When tetragonal Cu2RhHf (I4/mmm) is calculated with r2SCAN meta-GGA, the ΔHf is -0.48 eV per atom.
When CaLa2Ru (C2/m) is calculated with r2SCAN meta-GGA, the L* (CIELAB colour) is 77, the a* value is 0.00, the CIELAB b* is 0.00 and the CIELAB chroma C* is 0.00.
We ran r2SCAN meta-GGA on monoclinic Cu2Sr3Si4 (C2/m) and found that its Bader volume averaged over Sr sites is 19.4 Å³, its Bader volume averaged over Cu sites is 20.6 Å³ and its Bader volume averaged over Si sites is 26.0 Å³.
We ran r2SCAN+rVV10 on triclinic C15H13KN2OS2 (P-1) and found that its C45 is 1.8 GPa, its C46 is -0.7 GPa and its C56 is 0.2 GPa.
When monoclinic ZrUBa2O6 (C2/m) is calculated with r2SCAN+U, the nearest-neighbour bond length d(Zr–O) is 2.11 Å, the nearest-neighbour bond length d(U–O) is 2.24 Å and the nearest-neighbour bond length d(Ba–O) is 2.73 Å.
We ran r2SCAN meta-GGA on tetragonal RhRuVGe (I-4m2) and found that its magnetic moment is 0.13 μ_B/atom.
We ran r2SCAN meta-GGA on tetragonal Ga9Ru5La2 (I4/mmm) and found that its modulus of elasticity in shear is 79.0 GPa, its E-modulus is 200 GPa, its Poisson's ratio ν is 0.26, its volumetric mass density is 8.82 g/cm^3, its bulk modulus is 140 GPa and its AU is 0.18.
We ran r2SCAN meta-GGA on cubic Zn23Zr6B (Fm-3m) and found that its ⟨q_Bader⟩(Zr) is 1.48 e, its ⟨q_Bader⟩(Zn) is -0.30 e and its ⟨q_Bader⟩(B) is -2.11 e.
When SrRuIrP2 (I-4m2) is calculated with r2SCAN meta-GGA, the unscreened free-electron (Drude) plasma energy is 3.60 eV, the lowest unscreened intraband plasma energy over electric-field directions is 2.26 eV, the ħω of the lowest plasmon is 0.92 eV, the width of the transparency window above the plasmon is 0.00 eV, the percentage of solar radiation absorbed by an opaque slab is 56 % and the fraction of daylight transmitted by a 10-nm-thick film is 34 %.
We ran r2SCAN meta-GGA on 119Sn Mössbauer spectroscopy of tetragonal SnAlRh4Mg2 (P4/mmm) and found that its isomer shift (IS) at the Sn site relative to CaSnO3 or SnO2 is 1.25 mm/s, its tin quadrupole splitting Δ is -0.09 mm/s, its electric field gradient (EFG) Vzz at tin nuclei is 1.08 ×10²¹ V/m² and its EFG asymmetry (Sn) is 0.00.
We ran r2SCAN meta-GGA on orthorhombic SnMg5Ca6 (Cmmm) and found that its worst-axis ρ0λ is 25.1 ×10⁻¹⁶ Ω m².
We ran r2SCAN shifted to the HSE06 gap on monoclinic AuBaF6 (C2/m) and found that its computed blueshift of the absorption onset from the bandgap is 0.04 eV, its energy at which direct absorption first reaches 10 per micrometre is 2.67 eV, its direct-transition absorption coefficient α(589 nm) is 0.00 per μm and its η_max of an ideal 0.5 μm thick solar cell (direct transitions only) is 1.9 %.